Calculated properties

MgHgS2 [R3m], -3.6% biaxial strain in the (0001) plane; DFT-LDA; calculated E_gap 0.70 eV
TaMo2ReS8 [P2/m], pressure: 4.5 GPa; DFT-LDA; cell volume per atom 15.7 Å3/atom
TiMoAlC [P-6m2]; LAK; N(E) within ~0.2 eV of EF 0.499 states/eV per atom
ScBN2 [P3m1]; HSE06 hybrid DFT; calculated E_gap 3.16 eV
TiGeO4 [Cmmm], using the SiGeO4 cell parameters; GGA-PBEsol; static k value 27.5
CoCu3 [Cmmm], (001) plane strained biaxially by -1.5%; MEAM (force field); cell volume per atom 11.6 Å3/atom
Ga8TeSe7 [P3m1]; vdW-DF-C09; electron effective mass m* 0.09 m0
YNbO4 [Cmmm]; r2SCAN meta-GGA; electron effective mass m* 0.90 m0
TaOS [Cmmm]; GGA-PBEsol; cell volume per atom 15.1 Å3/atom
LaYTi2O6 [P4/mmm]; GGA-PBE; N(E) within ~0.2 eV of EF 0.392 states/eV per atom
SrTi2HfO6 [P4/mmm]; MACE-MPA-0 (machine-learned potential); minimum optical phonon frequency ω_min at the Γ point (imaginary modes negative) -179.3 cm^-1
Ge3Si [P63mc], applied [0001]–[1-100] shear of +4.5%; Tersoff (force field); strain energy 7.205 meV/atom; shear stress component 2.321 GPa
TbCoPb [Pmc21]; GGA-PBE; formation enthalpy -0.21 eV per atom
Ba2InTaO6 [P4/mmm]; GGA-PBEsol; cell volume per atom 14.2 Å3/atom
ZrSn2PtSe8 [C2/m], applied [001]–[010] shear of +4.5%; revTPSS; calculated lowest direct bandgap 0.304 eV
PbCdSe2 [R3m]; revPBE; calculated E_gap 1.16 eV